ωB97M-V without VV10//ωB97X-D3(BJ) run on gaseous Hf(NEt2), name: (diethylamido)hafnium (remark: not checked against measurements) finished: static isotropic electronic polarizability α_iso = 22.4 Å^3
transition-state theory on optB88-vdW//r2SCAN+rVV10 run on amorphous HfO2 with 6.7 OH per nm², reaction Si(nPr)(OMe)3 → Si(nPr)(OMe)2* + OMe* (with further changes of bonds; Si(nPr)(OMe)3 = trimethoxy(propyl)silane), 1.19 nm² cell, gas at 10 Pa (remark: r2SCAN+rVV10 missed its lab check on sticking probabilities; a lower path may exist; one patch of a glass that a learned potential made; other bonds change too; the product can fall back, so it assumes a further step that takes 1 s; with estimated vibrations) finished: log10 of the net turnover frequency in s⁻¹ at 150 °C, neglecting competing reactions = 0.5, log10 of the net turnover frequency in s⁻¹ at 250 °C, neglecting competing reactions = -0.4, log10 of the net turnover frequency in s⁻¹ at 350 °C, neglecting competing reactions = -3.3, log10 of the net turnover frequency in s⁻¹ at 450 °C, neglecting competing reactions = -5.5
HSE06 + transition-state theory with r2SCAN prefactors run on oxygen vacancy (V_O) in amorphous InGaZnO₄ quenched at 270 K/ps, 168-atom sample no. 6 (remark: a learned potential made the glass; not checked against measurements) finished: diffusion activation energy of the defect (charge state +2, 100–400 °C) = 1.32 eV, log10 D_0 (cm²/s), q = +2, 100–400 °C = -1.0
r2SCAN with half a core hole run on amorphous In-Ga-Zn oxide (In:Ga:Zn = 4:2:3), O atom (neighbours Ga at 1.82 Å (which has 4 O), Zn at 1.95 Å (4 O), In at 2.23 Å (5 O)), defect-free, quenched sample 2, 1 eV broadening, energy scale calibrated to ZnO's measured peak (remark: such values missed their lab check; a learned potential made the glass) finished: E_onset (O K-edge, σ = 0.25 Mb) = 531.86 eV, center of gravity of the O K-edge absorption from 528 to 548 eV = 538.76 eV, O K-edge NEXAFS peak position (1st of 3) = 535.3 eV, O K-edge absorption peak energy (2nd of 3 peaks) = 539.7 eV, position of the 3rd of 3 oxygen K-edge X-ray absorption peaks = 543.8 eV